{"formula": "TaScO4", "sg": "P2_1/c", "xc": "r2SCAN meta-GGA", "formation energy [eV per atom]": -3.45}
{"formula": "hP6-WB2", "xc": "r2SCAN, from the Fermi surface", "mean plasma frequency [eV]": 3.50}
{"formula": "Na2AgCu3O6", "sg": "C2/m", "xc": "r2SCAN+U", "bulk modulus [GPa]": 89}
{"formula": "BiLa4Te3", "sg": "Pm-3m", "xc": "r2SCAN meta-GGA", "net magnetic moment [μB per atom]": 0.00}